Calculated properties

According to r2SCAN fit to orders, FeZn [P4/mmm, tetragonal] (transition: Curie) has a mean-field Curie temperature by the fit to orders of 2196 K, a Curie-Weiss temperature by the fit to orders of 2196 K, a magnon bandwidth by the fit to orders of 912 meV and a spin-wave stiffness by the fit to orders of 360 meV Å².